Computed values

Compound	System	Method	Remark	Stable charge across the gap of amorphous InGa3Zn2O8 [e]
substitutional Ge on an Ga site near the amorphous HfO₂/amorphous InGa₃Zn₂O₈ interface	within a-InGa₃Zn₂O₈, 0.6 Å beyond interface 2, first shell of 4 O	hybrid DFT (HSE06)	one site in one model; shallow levels aren't counted; includes a wider rearrangement of the stack	1